Simulation summary

Within HSE06-D3(BJ)//r²SCAN+rVV10 with a ωB97M-V cluster correction, the reaction Y-O-H* + SiMe3(NMe2) → Y-O-SiMe3* + HNMe2 (next cycle's ligand exchange; following O-H* + YCp3 → O-Y(C5H5)2* + CpH and then O-Y(C5H5)2* + H2O → O-Y(C5H5)(OH)* + CpH and then O-Y(C5H5)(OH)* + H2O → O-Y(OH)2* + CpH; the grafted Y is bonded to three O and one OH of the surface) on α-cristobalite SiO2(101) at a hydroxyl coverage of 4.9 nm⁻² (one OH per silanol Si) (1.63 nm² surface cell) (remark: r2SCAN+rVV10 missed its lab check on barriers; a barrierless path may exist; a surface group had already gained or lost an atom, unlike in the equation; the reference surface relaxed to a lower form; the starting fragment isn't quite the equation's) is found to have a barrier height ΔE‡ referenced to the adsorbed reactant state of 1.35 eV, a barrier height measured from the separated reactants of 0.58 eV, a reverse barrier from the adsorbed products of 1.89 eV and an overall Ea (max. rise from any state to a later state, incl. desorption) of 1.35 eV.